crystal	system	functional	remark	decadic logarithm of the forward rate constant in 1/s, corrected for zero-point energy, at 125 °C	decadic logarithm of the forward rate constant in 1/s, corrected for zero-point energy, at 400 °C	base-10 logarithm of the reverse rate constant (s⁻¹) including zero-point energy at 125 °C	base-10 logarithm of the reverse rate constant (s⁻¹) including zero-point energy at 400 °C
Si(001) surface covered with SiO$_2$	Si dangling bond (backed by three Si, a model of the Pb1 centre) near the interface, 0.6 Å into the Si from interface 2, total charge 0, reaction: Si-H + H′2 → Si-H′ + HH′	HSE06 + transition-state theory with a kT/h prefactor	one path at one site in one model; this method missed its lab check	-18.8	-5.6	-21.2	-7.1